The reaction [CH3O3S]* + Ru(tmm)(CO)3 → [CH3O3S]Ru(tmm)(CO)2* + CO (Ru(tmm)(CO)3 = tricarbonyl(trimethylenemethane)ruthenium) at a full inhibitor layer of methanesulfonic acid (bound by MeSO3H + OH* → CH3SO3* + H2O; 3.4 per nm²) on amorphous SiO2 with 4.1 OH per nm² (1.45 nm² cell, gas at 10 Pa) was studied in transition-state theory on HSE06-D3(BJ)//r2SCAN+rVV10 (remark: not checked against measurements; from a constrained structure, not a true saddle; one patch of a glass that a learned potential made; the slab has a lower form; with estimated vibrations), where its log10 of the site-normalised net rate (s⁻¹) at 150 °C, parallel reactions not considered equals -23.3, its log10 of the site-normalised net rate (s⁻¹) at 250 °C, parallel reactions not considered equals -19.2 and its log10 of the site-normalised net rate (s⁻¹) at 350 °C, parallel reactions not considered equals -16.4.